hybrid DFT (HSE06) run on interstitial O near the interface of Al2O3 on GaN(0001), 5.9 Å into the GaN from interface 1, the Ga face, (0001), of GaN against Al2O3, bonded to 4 Ga at charge +2, bonded to 3 Ga + 1 N at charge 0 (remark: one site in one model; includes a wider rearrangement of the stack; the defect moves or rebonds away from this site; this method missed its lab check) finished: transition level above valence band of GaN (+2/+1) = 1.51 eV, transition level below conduction band of GaN (+2/+1) = 1.70 eV, transition level above valence band of amorphous Al2O3 (+2/+1) = 1.88 eV, transition level below conduction band of amorphous Al2O3 (+2/+1) = 3.55 eV, transition level above valence band of GaN (+1/0) = 1.57 eV, transition level below conduction band of GaN (+1/0) = 1.64 eV
HISS run on nitrogen vacancy with an added hydrogen atom near the interface of Al2SiO5 deposited on GaN(0001), 0.8 Å into the GaN from interface 2, the N face, (000-1), of GaN against Al2SiO5 (remark: one site in one model; one charge is only metastable; the glass itself may hold the carrier; its depth differs with its charge; the same calculation in HSE06 missed its lab check) finished: transition level above valence band of GaN (-1/-2) = 4.62 eV